First-principles data

AuBr₂La₂N (#72); r2SCAN meta-GGA; ΔE_f: -1.77 eV/atom
CoFePt₂ (#123); r2SCAN meta-GGA; cell volume per atom: 13.7 A^3/atom
MgMn₂Te₃ (#193); r2SCAN+rVV10; density: 5.77 g/cm3; energy above the lowest-energy combination of other phases: 20 meV per atom; cohesive energy: 3.40 eV/atom
B₄BaRh₄ (#86); GGA-PBE; bulk modulus B_0: 179 GPa